Simulation summary

| Formula | Symmetry | Case | Functional | Remark | E$_{sp}$ − E$_{unrec}$ (∥ b), saddle point minus unreconstructed defect [eV] |
|---|---|---|---|---|---|
| LuSi | Cmcm | interstitial Lu | RPBE | the same calculation in r2SCAN missed its lab check on diffusion in compounds; its lowest form is Lu on Si's site plus Si interstitial | 1.30 |